DFT results

compound	space group	case	theory	remark	result
gaseous HfHF	-	name: fluorohydridohafnium	binary-encounter-Bethe (BEB) theory on Hartree-Fock orbitals with an ωB97M-V threshold	not checked against measurements; Hartree-Fock's electronic state may differ from DFT's; spin-contaminated	total electron impact ionisation cross-section at 8 eV 0.191 Å²; total electron impact ionisation cross-section at 10 eV 0.902 Å²; total electron impact ionisation cross-section at 12 eV 1.52 Å²; total electron impact ionisation cross-section at 15 eV 2.55 Å²; total electron impact ionisation cross-section at 20 eV 3.87 Å²; total electron impact ionisation cross-section at 30 eV 5.46 Å²
alpha-Al$_{2}$O$_{3}$	R$\bar{3}$c	bromine-for-oxygen substitution (Br$_{\mathrm{O}}$)	r2SCAN with HSE06 band edges	an unsure finite-size correction; the carriers may be the host's own; a charge may not be stable; the host's gap may be too narrow; this method missed its lab check	trap level E$_{t}$ − E$_{v}$ (3+/2+) 0.47 eV; trap depth E$_{c}$ − E$_{t}$ (3+/2+) 7.64 eV
diffusion of subsurface C toward the Si-terminated TaSi$_{2}$(10$\bar{1}$2) surface	-	1.0 C atoms/nm², from its most stable site up to 2.15 Å deep to that on the surface	rev-vdW-DF2 + harmonic transition-state theory	not checked against measurements	base-10 logarithm of the rate constant in s⁻¹ at 200 °C 6.6; base-10 logarithm of the rate constant in s⁻¹ at 300 °C 7.7; base-10 logarithm of the rate constant in s⁻¹ at 400 °C 8.5
a-HfO$_{2}$ with a surface OH coverage of 6.7 per nm²	-	reaction O-H* + Hf(MeCp)2Me2 → O-Hf(MeCp)2Me* + CH4 (Hf(MeCp)2Me2 = dimethylbis(methylcyclopentadienyl)hafnium) at a full inhibitor layer of (dimethylamino)trimethylsilane (bound by SiMe3(NMe2) + H* → SiC3H9* + C2H7N; 2.5 per nm²), 1.19 nm² cell, gas at 10 Pa	transition-state theory on HSE06-D3(BJ)//r2SCAN+rVV10	not checked against measurements; a surface atom is drawn up, over an unknown barrier; one patch of a glass that a learned potential made; with estimated vibrations	Arrhenius-form activation energy for release of the gaseous product from the surface at 250 °C 0.15 eV; log10 of the rate coefficient for desorption of the gaseous product in s⁻¹ at 250 °C 11.5
Ga–As bond cleavage in Ga(OH)$_{2}$(H$_{2}$O)-AsH$_{2}$ (a cluster model of GaAs) by HCl in aqueous solution	-	3 further explicit waters, etchant at 1 mol/L, its parts already together, direct path with no adduct	LC-ωPBE-D3(BJ)/SMD//B3LYP-D4	this method missed its lab check; the change with temperature is unreliable; a lower path may exist; the metal has fewer neighbors than in many solids, so may react far more easily than its film; the metal may hold too few waters; ωB97M-V's barriers on metals are below measured ones	lg(k/s⁻¹) per bond from Eyring theory at 80 °C and c(preassociated etchant) = 1 mol/L 1.0
ZrO$_{2}$:(Nb,N) in the polar Pca2₁ phase, 3.12% cation-site Nb and 1.56% anion-site N	-	stress-free, one quasi-random Zr31NbO63N cell, lowest unconstrained path found for polarization reversal in 32 formula units	r2SCAN+rVV10	-	volume per cation at the transition state 33.94 Å³; calculated bandgap (at the transition state) 3.8 eV
phosphosilicate glass (P/Si molar ratio 0.125, simulated as Si$_{32}$P$_{4}$O$_{74}$)	-	reaction Si-O + H2O → Si-OH + H-O of one molecule with one Si-O bond, at one 1.62 Å bond picked for a low transition state, with the attacked Si bonded to 4 O, and the leaving O to 2 Si at an angle of 132° to the bond	transition-state theory on r2SCAN+rVV10	not checked against measurements; the glass is a bond-switching model; no tunnelling or back reaction	log10(A/s⁻¹) at 25 °C (ZPE term included in A) 14.9; common logarithm of the rate constant in s⁻¹ at T = 400 °C, given a molecule neighboring the bond 7.6; reaction rate per bond at 400 °C in equilibrium with a gas reservoir at 1 bar (log10 of the value in s⁻¹) 3.4; log10(A/s⁻¹) at 400 °C (ZPE term included in A) 13.8; common logarithm of the rate constant in s⁻¹ at T = 900 °C, given a molecule neighboring the bond 9.9; reaction rate per bond at 900 °C in equilibrium with a gas reservoir at 1 bar (log10 of the value in s⁻¹) 4.1
NH$_{2}$/NH-terminated β-Si$_{3}$N$_{4}$(0001) (6.0 NH$_{2}$ nm⁻², 6.0 NH nm⁻²)	-	band of the antisymmetric C-H stretch of CH3 bonded to O (5 modes per cell) at the reacting site after the step N-H* + Hf(OMe)4 → N-Hf(OMe)3* + MeOH, 1.5 nm² cell	r2SCAN+rVV10	not checked against measurements; the product may have lower forms	integrated IR absorption intensity per cell, polarised along the surface normal 65 km/mol
uncovered (0001) face of ruthenium	-	surface Ru atom (bonded to H and 9 Ru; level with the adsorbate-free surface's top heavy atom; one of 7 alike) beside the adsorbed product of the step SiH2* → SiH* + H* (earlier: SiH4 dissociates at its bond to H, then the fragment gives H to the face), coverage 0.99 per nm²	RPBE ΔSCF on r2SCAN+rVV10 geometries	its lab check passed, but had no case like this; one H had left the Si atom beforehand, which the equation doesn't show; the product may have lower forms	BE(Ru 3d5/2) relative to the Fermi edge with single-line experimental calibration 279.70 eV; ΔE$_{B}$(Ru 3d5/2) relative to the substrate line -0.30 eV
outdiffusion of atomic oxygen at the aluminum/scandium-terminated Al$_{3}$Sc(111) surface	-	the most weakly bound atom of an adsorbed layer of 4.6 O atoms/nm² (4 per cell), with the others left on the surface, from its most stable site 2.15 to 4.3 Å deep to that up to 2.15 Å deep	BEEF-vdW on rescaled rev-vdW-DF2 geometries	not checked against measurements; a lower route may have been missed	overall classical barrier height (ZPE excluded) 0.31 eV
ruthenium silicide (RuSi)	Pm$\bar{3}$m	in tension along [111], other stresses relaxed	r²SCAN	not checked against measurements; in r2SCAN an instability sets in before the peak	engineering tensile strain at peak stress 22.5 %
Li-Hf co-doped wurtzite GaN with 8.33% Li and 16.7% Hf on the cation sites	-	stress-free, one quasi-random Ga36Hf8Li4N48 cell	r²SCAN	not checked against measurements	cell length a 3.264 Å; c-axis length 5.196 Å